{"compound": "bromine-doped In2O3 (Ia-3) with [Br_O] = 1.9×10²¹ cm⁻³ (4.17% of that sublattice)", "system": "neutral dopants arranged periodically, fixed undoped r2SCAN cell, without spin-orbit interaction", "method": "LAK on r2SCAN geometries", "remark": "not checked against measurements", "calculated band gap of the undoped host [eV]": 1.915}
{"compound": "In2O3 (Ia-3) with F on 1.04% of the O sites (4.8×10²⁰ cm⁻³)", "system": "periodic array of neutral dopants, at the undoped r2SCAN lattice, no spin-orbit coupling", "method": "LAK on r2SCAN geometries", "remark": "not checked against measurements", "calculated band gap of the undoped host [eV]": 1.917}
{"compound": "HfS2 (P-3m1) with Ta on 4.17% of the Hf sites (6.2×10²⁰ cm⁻³)", "system": "bulk layered crystal, periodic array of neutral dopants, at the undoped r2SCAN+rVV10 lattice, site symmetry -3m, no spin-orbit coupling", "method": "r2SCAN on r2SCAN+rVV10 geometries", "remark": "not checked against measurements", "calculated band gap of the undoped host [eV]": 1.388}
{"compound": "cubic SiC (3C, F-43m) with 6.25% of the silicon atoms replaced by thallium (3.0×10²¹ cm⁻³)", "system": "neutral dopants arranged periodically, fixed undoped r2SCAN cell, without spin-orbit interaction", "method": "HSE06 on r2SCAN geometries", "remark": "not checked against measurements", "calculated band gap of the undoped host [eV]": 2.223}